r²SCAN predicts that B2 cobalt monoaluminide has a vibrational free energy (50 K) of 53 meV/atom, a vibrational free energy (100 K) of 52 meV/atom, a vibrational free energy (200 K) of 43 meV/atom, a vibrational free energy (298 K) of 27 meV/atom, a vibrational free energy (600 K) of -65 meV/atom and a vibrational free energy (1000 K) of -243 meV/atom.
r²SCAN gives calcium monophosphide (#189) a vibrational free energy (50 K) of 39 meV/atom, a vibrational free energy (100 K) of 37 meV/atom, a vibrational free energy (200 K) of 23 meV/atom, a vibrational free energy (298 K) of 0.0 meV/atom, a vibrational free energy (600 K) of -115 meV/atom and a vibrational free energy (1000 K) of -326 meV/atom.